Calculated properties

| compound | symmetry | system | functional | remark | result |
|---|---|---|---|---|---|
| beta-trisilicon tetranitride | - | P_Si-P_Si associate, charge state -2, C1 symmetry | DFT (r2SCAN) | further local modes may be missing | d_min(P–N) at the defect 1.532 Å; total magnetic moment (spin contribution) 0 μ_B |
| low-density a-InGaZnO₄ (ρ = 5.24 g/cm³) | - | O atom (bonded to 3 In and 1 Ga; 3.23 Å from the defect) at an O vacancy holding one H (charge -1; as H on metal; the missing O was bonded to 2 Ga and 1 Zn; nearest metals Zn at 1.5 Å, Ga at 1.7 Å, Ga at 2.1 Å, In at 3.3 Å and In at 3.8 Å) | LAK on r2SCAN geometries | such values missed their lab check; a learned potential made the glass; metals trap two of the electrons, and in HSE06 such forms are almost never as stable as charge +1 | nuclear quadrupole coupling constant C_Q of ¹⁷O 1.92 MHz |
| amorphous Ga-Zn oxide (Ga:Zn = 2:1) | - | Zn atom (bonded to 4 O at 1.94 to 2.03 Å), defect-free, quenched sample 2 | LAK on r2SCAN geometries | such values missed their lab check; a learned potential made the glass | ⁶⁷Zn C_Q 28.8 MHz |
| gaseous MoHF4 | - | name: tetrafluorohydridomolybdenum | CCSD(T)//ωB97X-D3(BJ) | not checked against measurements; lacks the spin-orbit correction | IP_ad (cation rearranges during geometry optimization) 9.36 eV |
| the gas-phase reaction GaF → Ga + F | - | - | CCSD(T)//PBE0-D3(BJ) | not checked against measurements | bond dissociation enthalpy (BDE) at 298 K 575.9 kJ mol⁻¹ |
| NbS | P-6m2 | - | RPBE + Boltzmann transport with electron-phonon scattering | the same calculation in r2SCAN missed its lab check on Hall coefficients for a constant mean free path | ordinary Hall effect (OHE) coefficient in a weak a-axis magnetic field at 295 K (negative for electrons) -0.199 ×10⁻¹⁰ m³/C; low-field ordinary Hall coefficient RH at 295 K for B ∥ c -1.49 ×10⁻¹⁰ m³/C; direction-averaged initial slope dρ_H/dB of the ordinary Hall resistivity at 295 K (negative if electron-like) -0.628 ×10⁻¹⁰ m³/C; Hall mobility μH limited by electron-phonon scattering (T = 295 K, from orientationally averaged quantities) 3.1 cm²/(V s) |
| w-aluminium nitride | - | point defect Zn_Al, energetically preferred configuration in each charge state | hybrid DFT (HSE06) | not checked against measurements | formation energy change ΔE_form at the VBM for defect charge +1 and a -1.5% hydrostatic change in cell volume 92 meV; formation energy change ΔE_form at the VBM for defect charge +1 and a +1.5% hydrostatic change in cell volume -93 meV; E_form(ε_biax = -2%) − E_form(ε_biax = 0), (001) plane, q = +1, EF = EV 40 meV; ΔE_form (-1% strain, uniaxial stress ∥ [100], q = +1, EF at VBM, most stable orientation) -25 meV; ΔE_form (+1% strain, uniaxial stress ∥ [100], q = +1, EF at VBM, most stable orientation) -45 meV |
| amorphous HfO₂ with 6.7 OH/nm² | - | reaction O-H* + Hf(NMe2)4 → O-Hf(NMe2)3* + HNMe2 (Hf(NMe2)4 = tetrakis(dimethylamido)hafnium) at a full inhibitor layer of iodoethane (bound by EtI → C2H5* + I*; 1.7 per nm²), less one molecule per cell,, lateral cell area: 1.19 nm² | ωB97M-V//r2SCAN+rVV10 | not checked against measurements; one patch of a glass that a learned potential made; other bonds change too | transition-state energy relative to the separated reactants -1.25 eV; activation barrier relative to the adsorbed state 0.48 eV; change in transition-state energy on inhibition, inhibited minus uninhibited, most favourable site on each surface 0.87 eV; final-state energy with products adsorbed, relative to reactants at infinite separation -2.53 eV; ΔEr for non-interacting reactants going to non-interacting products -1.46 eV |